[rVV10] GeO (space group Imm2), sheet, 2 layers: cleaving energy = 0.19 J/m2
[DFT-HSE06] PdSiSe3 (space group C2/m): photon energy at which the absorption coefficient reaches 10 μm⁻¹ = 2.411 eV, optical reflectivity at a wavelength of 589 nm = 30.08 %, refractive index at 589 nm = 3.429, k at 589 nm = 0.041, refractive index at 193 nm = 2.316, k at 193 nm = 1.828